Computed values

[DFT-PBEsol] rutile TiO2, (111) film clamped to the lattice of IrO2, space group Cm, the ideal rutile cell's axes a ≤ b, single domain at 0 K and fixed strain (remark: the same calculation in r2SCAN+rVV10 missed its lab check; functionals disagree on whether it's polar; the cell is polar, so this may be a frozen ferroelectric's response; its symmetry isn't settled; undoped rutile TiO2 comes out much too soft): large-signal εr (E ⊥ film plane, ±1 MV/cm) = 246, out-of-plane ΔP at 1 MV/cm (stiffer polarity) = 20.34 μC/cm², out-of-plane energy storage density at 1 MV/cm (stiffer polarity) = 8.71 J/cm³
[DFT-PBEsol] RP Sr₂HfO₄, single-domain P42/ncm phase at 0 K, (001) thin film with +2% in-plane biaxial strain, axes as in the undistorted RP cell, a ≤ b, strain held fixed (remark: not checked against measurements): large-signal εr (E ⊥ film plane, ±1 MV/cm) = 13.4, out-of-plane polarization change ΔP⊥ under an applied field of 1 MV/cm = 1.10 μC/cm², capacitive energy density at 1 MV/cm (E ⊥ film plane) = 0.55 J/cm³
[DFT-PBEsol] rutile TiO2 with 2 Sr for Ti and 2 O vacancies in 8 formula units, lowest arrangement found, stress-free, space group P1, the ideal rutile cell's axes a ≤ b, single domain at 0 K and fixed strain (remark: the same calculation in r2SCAN+rVV10 missed its lab check; the rutile cell is probably only metastable; the rutile cell is partly reconstructed; functionals give different forms of the rutile cell; undoped rutile TiO2 comes out much too soft): dielectric constant along c between fields of ±1 MV/cm = 23.7, polarization change ΔP along c under an applied field of 1 MV/cm = 2.01 μC/cm², energy storage density at 1 MV/cm along c = 1.00 J/cm³
[DFT (LDA)] TiO₂:Ge (rutile, 1 Ge_Ti in 8 f.u.), (110) film clamped to the lattice of SnO2, space group P1, the ideal rutile cell's axes a ≤ b, single domain at 0 K and fixed strain (remark: the same calculation in r2SCAN+rVV10 missed its lab check; for one orientation of the dopants; the cell is polar, so this may be a frozen ferroelectric's response; undoped rutile TiO2 comes out much too soft): large-signal εr (E ⊥ film plane, ±1 MV/cm) = 56.9, out-of-plane ΔP at 1 MV/cm (stiffer polarity) = 4.53 μC/cm², out-of-plane energy storage density at 1 MV/cm (stiffer polarity) = 2.23 J/cm³
[r²SCAN+rVV10 with PBEsol's Born charges and ε∞] TiO₂:Gd (rutile, 2 Gd_Ti + 1 V_O in 12 f.u.), most stable configuration found, fully relaxed cell, P1 symmetry, parent rutile axes a ≤ b, monodomain response at 0 K and fixed strain (remark: this method missed its lab check; the rutile cell is partly reconstructed; the rutile cell can't hold a distortion that may lower it; seems to include a switch that may be irreversible; the cell is polar, so this may be a frozen ferroelectric's response; undoped rutile TiO2 comes out much too soft): dielectric constant along c between fields of ±1 MV/cm = 143, field-induced polarization at 1 MV/cm along c (stiffer field polarity) = 4.95 μC/cm², stored energy density at 1 MV/cm along c (stiffer field polarity) = 2.31 J/cm³, P_ind (1 MV/cm, c axis, softer polarity) = 20.12 μC/cm², energy storage density at 1 MV/cm in the softer direction along the c axis = 6.48 J/cm³
[r²SCAN+rVV10 with PBEsol's Born charges and ε∞] a (001) superlattice of perovskite SrTiO3 and CaZrO3, 1 and 1 cation planes in turn, stress-free, space group Pc, pseudocubic axes a ≤ b, single domain at 0 K and fixed strain (remark: this method missed its lab check; the cell is polar, so this may be a frozen ferroelectric's response; omits the quantum motion that keeps real SrTiO3 non-polar): finite-field dielectric constant along the stacking direction between ±1 MV/cm = 65.9, polarization induced by 1 MV/cm (normal to the layers, in the stiffer sense) = 5.29 μC/cm², energy density stored at 1 MV/cm (normal to the layers, in the stiffer sense) = 2.54 J/cm³, polarization induced by 1 MV/cm (normal to the layers, in the softer sense) = 6.21 μC/cm², energy density stored at 1 MV/cm (normal to the layers, in the softer sense) = 3.18 J/cm³
[DFT (LDA)] perovskite-phase SrTiO₃ with Ge occupying 1 of the Ti sites in 4 formula units, zero-stress P4/m structure, apc ≤ bpc ≤ cpc, single domain, fixed strain, T = 0 K (remark: the same calculation in r2SCAN+rVV10 missed its lab check; omits the quantum motion that keeps real SrTiO3 non-polar): εr along b between E = −1 and +1 MV/cm = 97.9, field-induced polarization along b at 1 MV/cm = 8.58 μC/cm², charged energy density for a b-axis field of 1 MV/cm = 3.87 J/cm³
[DFT-PBEsol] TiO₂:Nd,H (rutile, 1 Nd_Ti + 1 H_i in 8 f.u.), most stable configuration found, fully relaxed cell, P1 symmetry, parent rutile axes a ≤ b, monodomain response at 0 K and fixed strain (remark: the same calculation in r2SCAN+rVV10 missed its lab check; the rutile cell is partly reconstructed; the cell is polar, so this may be a frozen ferroelectric's response; undoped rutile TiO2 comes out much too soft): dielectric constant along c between fields of ±1 MV/cm = 55.9, field-induced polarization at 1 MV/cm along c (stiffer field polarity) = 4.82 μC/cm², stored energy density at 1 MV/cm along c (stiffer field polarity) = 2.38 J/cm³, P_ind (1 MV/cm, c axis, softer polarity) = 4.90 μC/cm², energy storage density at 1 MV/cm in the softer direction along the c axis = 2.43 J/cm³
[r²SCAN+rVV10 with PBEsol's Born charges and ε∞] rutile TiO2 with 1 Sc for Ti and 1 Sb for Ti in 8 formula units, lowest arrangement found, stress-free, space group C2/m, the ideal rutile cell's axes a ≤ b, single domain at 0 K and fixed strain (remark: this method missed its lab check; undoped rutile TiO2 comes out much too soft): dielectric constant along c between fields of ±1 MV/cm = 158, polarization change ΔP along c under an applied field of 1 MV/cm = 13.88 μC/cm², energy storage density at 1 MV/cm along c = 6.30 J/cm³
[DFT-PBEsol] perovskite-phase SrTiO₃ with Zr occupying 1 of the Ti sites in 4 formula units, (111) film at 0% biaxial strain, space group P1, pseudocubic axes a ≤ b ≤ c, single domain at 0 K and fixed strain (remark: the same calculation in r2SCAN+rVV10 missed its lab check; for one orientation of the dopants; seems to include a switch that may be irreversible; the cell is polar, so this may be a frozen ferroelectric's response; omits the quantum motion that keeps real SrTiO3 non-polar): large-signal εr (E ⊥ film plane, ±1 MV/cm) = 179, out-of-plane ΔP at 1 MV/cm (stiffer polarity) = 5.72 μC/cm², out-of-plane energy storage density at 1 MV/cm (stiffer polarity) = 2.77 J/cm³
[DFT-PBEsol] perovskite SrTiO₃ with 3 Sr replaced by Y and 3 Ti by Al in a supercell of 8 formula units, one stress-free quasi-random supercell, space group: P1, pseudocubic axes: a ≤ b ≤ c, single domain, temperature: 0 K, strain: fixed (remark: the same calculation in r2SCAN+rVV10 missed its lab check; the cell is polar, so this may be a frozen ferroelectric's response; omits the quantum motion that keeps real SrTiO3 non-polar): a-axis relative permittivity between −1 and +1 MV/cm = 85.5, P_ind at 1 MV/cm along the less polarizable of +a and −a = 7.13 μC/cm², stored energy density at 1 MV/cm along a (stiffer field polarity) = 3.16 J/cm³, ΔPa at E = 1 MV/cm (softer polarity) = 7.84 μC/cm², energy storage density at 1 MV/cm along the a axis, in the softer sense = 3.50 J/cm³
[r²SCAN+rVV10 with PBEsol's Born charges and ε∞] Ga-substituted perovskite SrHfO₃ (1 Ga_Hf + 1 H_i per 8 f.u.), lowest-energy config. found, stress = 0, SG P1, pseudocubic a ≤ b ≤ c, single domain, 0 K, const. strain (remark: not checked against measurements): dielectric constant along c between fields of ±1 MV/cm = 28.8, field-induced polarization at 1 MV/cm along c (stiffer field polarity) = 2.46 μC/cm², stored energy density at 1 MV/cm along c (stiffer field polarity) = 1.23 J/cm³, P_ind (1 MV/cm, c axis, softer polarity) = 2.47 μC/cm², energy storage density at 1 MV/cm in the softer direction along the c axis = 1.23 J/cm³
[DFT (LDA)] SrHfO₃ with the perovskite structure, pseudomorphic (001) layer, in-plane strain εxx = εyy = -1%, P21/m, pseudocubic axes b ≥ a, one domain, constant-strain conditions at 0 K (remark: not checked against measurements): large-signal εr (E ⊥ film plane, ±1 MV/cm) = 29.3, out-of-plane polarization change ΔP⊥ under an applied field of 1 MV/cm = 2.50 μC/cm², capacitive energy density at 1 MV/cm (E ⊥ film plane) = 1.26 J/cm³
[r²SCAN+rVV10 with PBEsol's Born charges and ε∞] BaTiO₃ with the perovskite structure, pseudomorphic (001) layer, in-plane strain εxx = εyy = -2%, P4mm, pseudocubic axes b ≥ a, one domain, constant-strain conditions at 0 K (remark: this method missed its lab check; the cell is polar, so this may be a frozen ferroelectric's response): large-signal εr (E ⊥ film plane, ±1 MV/cm) = 21.2, out-of-plane ΔP at 1 MV/cm (stiffer polarity) = 1.75 μC/cm², out-of-plane energy storage density at 1 MV/cm (stiffer polarity) = 0.87 J/cm³
[r²SCAN+rVV10 with PBEsol's Born charges and ε∞] rutile phase of TiO₂, monodomain P42/mnm phase in a (001) film, in-plane lattice taken 50% of the way from unstrained to that of RhO₂, ideal rutile axes a ≤ b, fixed cell at 0 K (remark: this method missed its lab check; undoped rutile TiO2 comes out much too soft): large-signal εr (E ⊥ film plane, ±1 MV/cm) = 253, out-of-plane polarization change ΔP⊥ under an applied field of 1 MV/cm = 22.29 μC/cm², capacitive energy density at 1 MV/cm (E ⊥ film plane) = 10.14 J/cm³
[DFT-PBEsol] coherent rutile TiO₂/HfO₂ multilayer with periodic (101) stacking, cation planes per layer: 2/1, stress-free, SG P21/c, axes: ideal rutile, single domain, const. strain, T = 0 K (remark: the same calculation in r2SCAN+rVV10 missed its lab check; the rutile cell can't hold a distortion that may lower it; undoped rutile TiO2 comes out much too soft): finite-field dielectric constant along the stacking direction between ±1 MV/cm = 91.5, field-induced out-of-plane polarization at 1 MV/cm = 8.02 μC/cm², energy storage density at 1 MV/cm perpendicular to the layers = 4.02 J/cm³
[r²SCAN+rVV10 with PBEsol's Born charges and ε∞] TiO₂:Hf (rutile, 1 Hf_Ti in 8 f.u.), pseudomorphic (101) film on RuO₂, single-domain P1̄ phase, ideal rutile frame, at 0 K and constant strain (remark: this method missed its lab check; for one orientation of the dopants; undoped rutile TiO2 comes out much too soft): large-signal εr (E ⊥ film plane, ±1 MV/cm) = 245, out-of-plane polarization change ΔP⊥ under an applied field of 1 MV/cm = 21.57 μC/cm², capacitive energy density at 1 MV/cm (E ⊥ film plane) = 7.61 J/cm³
[DFT (LDA)] Al/F co-substituted rutile TiO₂ (1 Ti-site Al and 1 O-site F per 8 f.u.), most stable candidate in the search, +2% biaxially strained (001) layer with Cm symmetry, rutile prototype axes with b ≥ a, monodomain at 0 K with no strain relaxation (remark: the same calculation in r2SCAN+rVV10 missed its lab check; the cell is polar, so this may be a frozen ferroelectric's response; undoped rutile TiO2 comes out much too soft): large-signal εr (E ⊥ film plane, ±1 MV/cm) = 134, out-of-plane ΔP at 1 MV/cm (stiffer polarity) = 11.28 μC/cm², out-of-plane energy storage density at 1 MV/cm (stiffer polarity) = 5.20 J/cm³
[r²SCAN+rVV10 with PBEsol's Born charges and ε∞] perovskite CaTiO₃ supercell of 8 formula units with 1 Ti replaced by Al and another 1 by Nb, lowest arrangement found, stress-free, space group P-1, pseudocubic axes a ≤ b ≤ c, single domain at 0 K and fixed strain (remark: this method missed its lab check; r2SCAN+rVV10 overestimates undoped CaTiO3's permittivity): dielectric constant along c between fields of ±1 MV/cm = 136, polarization change ΔP along c under an applied field of 1 MV/cm = 11.96 μC/cm², energy storage density at 1 MV/cm along c = 4.84 J/cm³
[r²SCAN+rVV10 with PBEsol's Born charges and ε∞] perovskite SrTiO₃ with 1 Sr replaced by La and 1 Ti by Al in a supercell of 4 formula units, most stable ordering in the search, (110) layer under +2% equibiaxial strain, P1 phase, a ≤ b along the pseudocubic axes, evaluated for one domain at constant strain and 0 K (remark: this method missed its lab check; functionals disagree on how polar it is; for one orientation of the dopants; seems to include a switch that may be irreversible; the cell is polar, so this may be a frozen ferroelectric's response; omits the quantum motion that keeps real SrTiO3 non-polar): large-signal εr (E ⊥ film plane, ±1 MV/cm) = 126, out-of-plane ΔP at 1 MV/cm (stiffer polarity) = 7.73 μC/cm², out-of-plane energy storage density at 1 MV/cm (stiffer polarity) = 3.68 J/cm³
[r²SCAN+rVV10 with PBEsol's Born charges and ε∞] TiO₂:Mg (rutile, 1 Mg_Ti + 1 V_O in 8 f.u.), single-domain (110) thin film coherent with RuO₂, at 0 K and constant strain, energetically preferred among sampled configurations, P1 structure, axes a ≤ b of the rutile parent cell (remark: this method missed its lab check; for one orientation of the dopants; the cell is polar, so this may be a frozen ferroelectric's response; undoped rutile TiO2 comes out much too soft): large-signal εr (E ⊥ film plane, ±1 MV/cm) = 101, out-of-plane ΔP at 1 MV/cm (stiffer polarity) = 7.16 μC/cm², out-of-plane energy storage density at 1 MV/cm (stiffer polarity) = 3.39 J/cm³
[DFT-PBEsol] RP Sr₅Ti₄O₁₃, (001) film clamped to the lattice of SrMoO3, space group Cmc21, the ideal Ruddlesden-Popper cell's axes a ≤ b, single domain at 0 K and fixed strain (remark: the same calculation in r2SCAN+rVV10 missed its lab check; the cell is polar, so this may be a frozen ferroelectric's response): large-signal εr (E ⊥ film plane, ±1 MV/cm) = 38.3, out-of-plane polarization change ΔP⊥ under an applied field of 1 MV/cm = 3.30 μC/cm², capacitive energy density at 1 MV/cm (E ⊥ film plane) = 1.65 J/cm³
[DFT-PBEsol] perovskite KNbO3, (001) film at -1% biaxial strain, space group Cm, pseudocubic axes a ≤ b, single domain at 0 K and fixed strain (remark: the same calculation in r2SCAN+rVV10 missed its lab check; functionals give different space groups; the cell is polar, so this may be a frozen ferroelectric's response): large-signal εr (E ⊥ film plane, ±1 MV/cm) = 21.7, out-of-plane ΔP at 1 MV/cm (stiffer polarity) = 1.77 μC/cm², out-of-plane energy storage density at 1 MV/cm (stiffer polarity) = 0.87 J/cm³
[r²SCAN+rVV10 with PBEsol's Born charges and ε∞] MgO in the rock-salt structure with Ba occupying 2 of the 16 Mg sites in the cell, one quasi-random cell, stress-free, space group Fmm2, pseudocubic axes a ≤ b ≤ c, single domain at 0 K and fixed strain (remark: not checked against measurements; the rock-salt cell is partly reconstructed; r2SCAN+rVV10 misses the rise in permittivity seen in real (Be,Mg)O films): dielectric constant along c between fields of ±1 MV/cm = 12.4, field-induced polarization at 1 MV/cm along c (stiffer field polarity) = 1.00 μC/cm², stored energy density at 1 MV/cm along c (stiffer field polarity) = 0.49 J/cm³, P_ind (1 MV/cm, c axis, softer polarity) = 1.02 μC/cm², energy storage density at 1 MV/cm in the softer direction along the c axis = 0.52 J/cm³